DFT results

Si3N4, recoiling Si atom, β-Si3N4 structure, bonded to 4 N, 182-atom cell at 0 K, kicked along [-0.54 0.06 0.49 -1], 34° from pointing at a bonded neighbour, on a line that passes 0.3 Å from the Si atom 3.0 Å ahead by r2SCAN molecular dynamics (remark: not checked against measurements) → threshold displacement energy for any permanent damage 93.0 eV
Si2N2O, recoiling N atom, sinoite structure, axes c < b < a, bonded to 3 Si, 200-atom cell at 0 K, kicked about 3° off [001], 63° from pointing at a bonded neighbour, on a line that passes 0.2 Å from the N atom 4.8 Å ahead by r2SCAN molecular dynamics (remark: this method missed its lab check in oxides) → threshold displacement energy for any permanent damage 59.0 eV, displacement threshold T_d for generating any Frenkel pair 59.0 eV